rev-vdW-DF2//r²SCAN+rVV10 gives the reaction O-[C3H9Si]* + ZrCp(NMe2)3 → O-Zr(C5H5)(NMe2)2* + [C3H9Si]NMe2 (ZrCp(NMe2)3 = (cyclopentadienyl)tris(dimethylamido)zirconium) at a full inhibitor layer of (dimethylamino)trimethylsilane (bound by SiMe3(NMe2) + H* → SiC3H9* + C2H7N; 2.5 per nm²), less one molecule per cell, on amorphous HfO2 with 6.7 OH per nm² (1.19 nm² cell) (remark: not checked against measurements; from a constrained structure, not a true saddle; one patch of a glass that a learned potential made) an apparent activation energy relative to the separated reactants of 0.92 eV and an activation energy Ea referenced to the adsorbed state of 1.90 eV.